Simulation summary

When an O atom (bonded to 2 In, 1 Ga and 1 Zn; 3.66 Å from the defect) at interstitial H (charge -1; as H on metal; nearest metals Zn at 1.7 Å, Zn at 1.9 Å, Zn at 2.5 Å, Zn at 2.8 Å and Zn at 3.1 Å) in amorphous mixed oxide of indium, gallium and zinc in the atomic proportions 2:1:3 is calculated with HSE06 on r2SCAN geometries (remark: such values missed their lab check; a learned potential made the glass; usually not the lowest form at this charge; includes a lasting rearrangement of the glass), the ¹⁷O quadrupole coupling C_Q (eQV_zz/h) is -1.69 MHz.

When the Co_Si defect in disilicon dinitride oxide (space group Cmc2₁, No. 36) (charge +1, spin 3, about C1 symmetry, nucleus: Si with 1 O at 1.61 Å and 3 N at 1.71 to 1.76 Å, 3.22 Å from the atom with the most spin, mean of 2 alike) is calculated with HSE06 (remark: the isotropic part lacks core polarization), the isotropic hyperfine constant a(²⁹Si) is 3.82 MHz and the anisotropic HF interaction constant b for ²⁹Si (defined by A∥ = a + 2b) is -0.35 MHz.

When the surface reaction Ta(NH)I₃(a) → TaNI₃(a) + H(a) on the N termination of ε-TaN(101̄1) is calculated with optB88-vdW//rev-vdW-DF2 (remark: this method puts whole depositions too far uphill; a pose with a barely broken bond is lower), the reaction energy at infinite separation of the adsorbed species is -1.96 eV.

We ran r2SCAN (VASP) on Zn_Al at the (111) intrinsic stacking fault in aluminum nitride (space group F4̄3m, No. 216) (in the q = -1 charge state) (remark: not checked against measurements; uncertain by about 0.02 eV from the potential step across the fault) and found that its dopant segregation energy at the site closest to the fault plane, taken from the side of the polar fault with the lower dopant energy, negative values meaning segregation is favored is 0.381 eV and its dopant segregation energy at the most favorable site near the fault, taken from the side of the polar fault with the lower dopant energy, negative values meaning segregation is favored is -0.014 eV.

When B1 MgO with 12 substitutional Be on the Mg sublattice per 16-formula-unit supercell (lowest-energy configuration found, zero stress, space group C2/m, pseudocubic axes with a ≤ b ≤ c) is calculated with PBEsol on r2SCAN+rVV10 geometries (remark: not checked against measurements; the rock-salt cell is probably only metastable; the structure is a saddle, not a minimum), the average Born effective charge of O along the a axis is -2.11 e, the mean O BEC along b is -2.11 e and the mean O Born charge Z* parallel to the c axis is -1.99 e.

When a Ga atom (bonded to 5 O; to 4 O without the defect; 2.70 Å from the defect) at interstitial H (charge -1; as a hydroxyl; nearest metals Zn at 2.4 Å, Ga at 2.4 Å, Ga at 2.4 Å, Ga at 2.5 Å and Ga at 2.7 Å) in amorphous mixed oxide of indium, gallium and zinc in the atomic proportions 1:4:1 is calculated with LAK on r2SCAN geometries (remark: such values missed their lab check; a learned potential made the glass; metals trap two of the electrons, and in HSE06 such forms are almost never as stable as charge +1; includes a lasting rearrangement of the glass), the ⁷¹Ga C_Q is -9.5 MHz.

When Si-site vanadium paired with a C vacancy defect in 4H-silicon carbide (on the hexagonal C and hexagonal Si sites, magnetic moment 1 μB in the +2 charge state and 2 μB in the +1 state, metastable configuration at charge +2) is calculated with DD-r2SCAN (remark: such values missed their lab check), the E_rel (q = +2, from the q = +1 geometry) is 0.35 eV, the Huang-Rhys parameter for charge state +2, from the relaxed geometry of charge state +1 is 6.2, the effective phonon frequency ħΩ for charge state +2 in the +2/+1 configuration coordinate diagram is 47 meV, the E_rel (q = +1, from the q = +2 geometry) is 0.36 eV, the Huang-Rhys parameter for charge state +1, from the relaxed geometry of charge state +2 is 6.4 and the effective phonon frequency ħΩ for charge state +1 in the +2/+1 configuration coordinate diagram is 48 meV.

We ran BEEF-vdW on rev-vdW-DF2 geometries on an ordered monolayer of the amine C4H11N (R-NH2 → RNH2*, R = butyl) on bare TiO₂(110) in the rutile structure (remark: this kind of calculation missed its lab check; sensitive to the slab's thickness; at one density or more, not every molecule is bonded to the surface) and found that its most stable coverage by energy per molecule (among 2.61, 3.49 and 5.23) is 2.61 molecules/nm².

When gaseous GeH2(OMe2) (name: (dimethyl ether)dihydridogermanium) is calculated with binary-encounter-Bethe (BEB) theory on Hartree-Fock orbitals with an ωB97M-V threshold (remark: this method missed its lab check), the maximum total electron-impact ionization cross section is 11.8 Å².

When Ruddlesden-Popper-type Sr₅Ti₄O₁₃ with zirconium substituting for 2 of the titanium atoms in 2 formula units (lowest arrangement found, stress-free, space group Cc, the ideal Ruddlesden-Popper cell's axes a ≤ b) is calculated with r2SCAN+rVV10 (remark: not checked against measurements), the lattice parameter a is 3.935 angstrom, the b lattice parameter is 3.935 angstrom, the cell length c is 36.392 angstrom, the V_cell/Z is 281.80 Å3 and the average M–X–M angle between connected octahedra is 171.1 deg.

When the (As_Ga + Vac_Ga) complex in zinc-blende gallium arsenide (M_tot = 0 μ_B at q = -1, M_tot = 1 μ_B at q = -2) is calculated with HSE06 (remark: such values missed their lab check), the E_rel (q = -1, from the q = -2 geometry) is 0.16 eV, the Huang-Rhys parameter for charge state -1, from the relaxed geometry of charge state -2 is 9.2, the effective phonon frequency ħΩ for charge state -1 in the -1/-2 configuration coordinate diagram is 17 meV, the E_rel (q = -2, from the q = -1 geometry) is 0.15 eV, the Huang-Rhys parameter for charge state -2, from the relaxed geometry of charge state -1 is 9.1 and the effective phonon frequency ħΩ for charge state -2 in the -1/-2 configuration coordinate diagram is 16 meV.

When a free-standing (010) film of 6 cation layers cut from polar orthorhombic (Pca21) ZrO2 (polar axis c, 2×1 cell, bare, doped with 2 Y for Zr and 1 O vacancy per 54 Å² cell, dopants in the outermost cation layer) is calculated with r2SCAN+rVV10 (remark: not checked against measurements), the ECN_av(Y) is 5.0, the average Y bond length is 2.195 angstrom, the avg. Y partial charge (Bader) is 2.18 e, the shortest Y–Y distance is 3.56 angstrom, the closest Y-to-O-vacancy distance is 2.13 angstrom and the average change in the vectors between bonded atoms far from any dopant is 0.02 angstrom.

We ran DD-r2SCAN on the (B_Si + C_Si) complex in β-silicon nitride (M_tot = 1 μ_B at q = -2, M_tot = 0 μ_B at q = -3) (remark: the pair isn't bound at some charges; such values missed their lab check) and found that its vertical photoionization energy for electron emission from charge state -3 is 4.36 eV and its vertical PL energy, valence band hole captured by the defect at q = -3 is 2.59 eV.

When the Ir_Ta defect in tantalum carbide (space group Fm3̄m, No. 225) (Δμ_i ≤ 0 and vacancy E_f ≥ 0 as the only bounds on the rich limits, no limits from other compounds) is calculated with PBEsol on r2SCAN geometries (remark: not checked against measurements), the solution energy of Ir under Ta-rich conditions, relative to bulk Ir is 3.47 eV and the solution energy of Ir under C-rich conditions, relative to bulk Ir is 3.04 eV.

When the reaction Zr* + 4 F* + 2 Hdmae(g) → ZrF2(dmae)2(g) + 2 HF(g) (dmae = 2-dimethylaminoethoxide) at the added Zr atom (originally bonded to 6 F) on β-ZrF₄(100) bearing one additional ZrF₄ unit (surface area of 1.54 nm² per cell) is calculated with RPBE//r2SCAN+rVV10 (remark: r2SCAN+rVV10 missed its lab check on which materials etch), the overall energy of reaction per atom etched is 0.55 eV.

When an O atom (bonded to 1 Ga and 2 Zn; 1.89 Å from the defect) at interstitial H (charge +1; as a hydroxyl; nearest metals Zn at 2.4 Å, Zn at 2.6 Å, Zn at 3.1 Å, Ga at 3.1 Å and Zn at 3.1 Å) in amorphous oxide of Ga and Zn in the atomic ratio 1:5 is calculated with HSE06 on r2SCAN geometries (remark: such values missed their lab check; a learned potential made the glass), the ¹⁷O quadrupole coupling C_Q (eQV_zz/h) is 3.37 MHz.

We ran r2SCAN+rVV10 on the reaction Al(CH3)3(g) → Al(CH3)2* + CH3* (dissociative adsorption; Al(CH3)2 goes to the N atom and CH3 to the In atom) at two top atoms that face each other across a trough (bare In and bare N) on adsorbate-free InN(101̄0) (A = 1.61 nm² per surface cell) (remark: this method missed its lab check on barriers) and found that its surface reaction barrier from the adsorbed reactant, E_act is 0.01 eV, its ΔE_TS with reactants at infinite separation as reference is -2.53 eV, its reverse barrier is 0.01 eV and its overall kinetic barrier (largest cumulative energy climb between any state and a later one) is 0.01 eV.

When an O atom (bonded to 2 Ga and 1 Zn; 3.01 Å from the defect) at an O vacancy (charge +2; the missing O was bonded to 2 Ga and 1 Zn; nearest metals Zn at 1.9 Å, Ga at 1.9 Å, Ga at 3.0 Å, Zn at 3.3 Å and Ga at 3.5 Å) in amorphous oxide of Ga and Zn in the atomic ratio 2:1 is calculated with HSE06 on r2SCAN geometries (remark: such values missed their lab check; a learned potential made the glass), the ¹⁷O quadrupole coupling C_Q (eQV_zz/h) is 3.68 MHz.

We ran r2SCAN on the Moᵢ defect in silicon carbodiimide nitride (space group Aea2, No. 41) (remark: the spin is unsure; a lower state may be missing) and found that its number of singly occupied orbitals in the +3 charge state is 3, its number of singly occupied orbitals in the +2 charge state is 0.0, its number of singly occupied orbitals in the +1 charge state is 1, its number of singly occupied orbitals in the 0 charge state is 0.0, its number of singly occupied orbitals in the -1 charge state is 1 and its number of singly occupied orbitals in the -2 charge state is 2.

We ran HSE06 (relaxed in HSE06) + transition-state theory with r2SCAN prefactors on H interstitial in 2:1:1 (In:Ga:Zn) amorphous In-Ga-Zn oxide (171-atom supercell, sample 8) (remark: a learned potential made the glass; the activation energy is too high, to judge by measurements) and found that its log10 D_0 (cm²/s), q = +1, 100–400 °C is -2.2.

We ran r2SCAN+rVV10 on the band of the O-H stretch of weakly hydrogen-bonded OH bonded to Si (the higher in wavenumber of 2 such; 4 modes per cell) on Q³ α-cristobalite SiO₂(101) surface (4.9 SiOH nm⁻²) (in-plane cell area of 1.6 nm²) (remark: such values missed their lab check in r2SCAN+rVV10) and found that its intensity-weighted band centre (harmonic) is 3770 cm^-1 and its harmonic frequency of the deuterated isotopologue (D replacing H) is 2746 cm^-1.

We ran r2SCAN ΔSCF on r2SCAN+rVV10 geometries on a C atom (in C4H12NSi; bonded to 3 H and C; one of 2 alike) of the adsorbed product of the step SiH2(NEt2)2 → SiH2(NEt2)* + NEt2* on bare (100)-oriented germanium surface with asymmetric dimers in a primitive (2×2) pattern (θ = 0.78 nm⁻²) (remark: not checked against measurements; the product may have lower forms) and found that its carbon 1s binding-energy shift relative to gas-phase SiH2[N(C2H5)2]2 C bonded to 3 H and C is -1.06 eV, its initial-state part of the C 1s shift (relative to C bonded to 3 H and C in gaseous SiH2(NEt2)2) is 0.57 eV and its final-state (screening) part of the C 1s shift (relative to C bonded to 3 H and C in gaseous SiH2(NEt2)2) is -1.63 eV.

When the aqueous conversion of [Zr(C6H5O)(OH)3(H2O)2] (distorted octahedral, singlet, ligand bound by 1 phenolic O) to [Zr(C6H5O)(OH)3(H2O)] (trigonal bipyramidal, singlet, ligand bound by 1 phenolic O) (balanced by liquid water; ligand, in any protonation state: phenolate) is calculated with LC-ωPBE-D3(BJ)/SMD//B3LYP-D4 with no outer waters (remark: not checked against measurements), the Gibbs energy change under standard-state conditions at 25 °C is 16.2 kJ/mol.

We ran r2SCAN+rVV10 on polar orthorhombic (Pca21) Hf₀.₅Zr₀.₅O₂ with Ti on 12.5% of the cation sites ((001) thin film, in-plane biaxial strain +2%, one Hf₁₄Zr₁₄Ti₄O₆₄ quasirandom supercell, homogeneous ferroelectric switching along the polar/spacer layer-exchange path) and found that its mean anion displacement relative to the cations is 0.428 angstrom and its effective charge per anion over the polarization reversal path is -1.86 e.